r²SCAN predicts that La2Si4CN6 (Pnma) has a per-atom electron population of the occupied C(2p) states of 3.8, an occupied C 2p band center relative to the valence band maximum of -3.06 eV, a per-atom electron population of the occupied N(2p) states of 4.3 and an occupied N 2p band center relative to the valence band maximum of -2.73 eV.
r²SCAN predicts that MgPd2In (Cmcm) has an imaginary part of the dielectric constant due to interband transitions at 3 eV of 6.3 and an imaginary part of the dielectric constant due to interband transitions at 5 eV of 5.5.
r²SCAN predicts that BaMg2Cu (Cmcm) has a wavelength of the dip in R(λ) of 690 nm and a reflectance at the dip of 56 %.
r²SCAN gives Sc2TaRh5B2 (P4/mbm) an average Bader charge of Sc of 1.68 e, an average Bader charge of Ta of 1.37 e, an average Bader charge of Rh of -0.87 e and an average Bader charge of B of -0.20 e.
r²SCAN predicts that Y3ScPt12 (P4/mmm) has a DOS(EF) of 0.72 per eV per atom.
r²SCAN predicts that La2Rh3Al5 (Ibam) has an elastic stiffness C44 of 22.7 GPa, an elastic stiffness C55 of 50.0 GPa and an elastic stiffness C66 of 48.4 GPa.
r²SCAN predicts that BaAu10Al2 (Fmmm) has a reflectance at 450 nm of 65 %, a reflectance at 550 nm of 70 %, a reflectance at 633 nm of 72 % and a reflectance at 650 nm of 71 %.
r2SCAN+rVV10 predicts that InSbO3 (R-3) has an average Bader charge of In of 1.99 e, an average Bader charge of Sb of 1.90 e and an average Bader charge of O of -1.30 e.
r²SCAN gives Mg2InAl (I4/mmm) a nearest-neighbour Mg–Al distance of 3.08 Å and a nearest-neighbour Mg–In distance of 3.08 Å.
r²SCAN predicts that Cu9Se8 (P1) has a nearest-neighbour Cu–Se distance of 2.33 Å.
r2SCAN+U gives α-VO(TeO3) (P21/c) a magnetic moment on the vanadium atom of 0.76 μB.
r²SCAN gives Sc4AgZnAl2 (R-3m) a nearest-neighbour Sc–Zn distance of 2.90 Å, a nearest-neighbour Sc–Al distance of 2.92 Å and a nearest-neighbour Sc–Ag distance of 2.95 Å.
r2SCAN+rVV10 shifted to the HSE06 gap predicts that MnSbSe2I (C2/m) has a RI (long-wavelength limit) of 3.11, a high-frequency dielectric constant of 9.65, a RI at 589 nm of 3.71, a birefringence in the long-wavelength limit of 0.384, a Δn(589 nm) of 0.749 and a direct absorption onset at α = 1 μm⁻¹ of 2.15 eV.
r²SCAN predicts that ScAu5 (P-62m) has a Drude plasma frequency of 5.51 eV, an rms band velocity at the Fermi level of 5.95 ×10⁵ m/s, a ρ·λ of 12.2 ×10⁻¹⁶ Ω m², a lowest Drude plasma frequency of 4.80 eV, an ωp,max of 6.72 eV and a resistivity–mean free path product along the best axis of 9.42 ×10⁻¹⁶ Ω m².
r²SCAN predicts that Ga5Al (P21/m) has a smallest gallium–gallium separation d_min of 2.69 Å and a nearest-neighbour Ga–Al distance of 2.71 Å.
r²SCAN gives TiPd2In2 (Pmmn) a compression modulus of 117 GPa.